Simulation summary

Crystal  Case  Method  Remark  Impurity segregation energy at the most favourable site with respect to a substitutional lattice site in bulk RhAl (negative = exothermic) [eV]
Co substituting for Rh at the Σ5 (310)[001] symmetric tilt grain boundary in CsCl-type RhAl  one solute atom per 0.84 nm²  r²SCAN  not checked against measurements  -0.14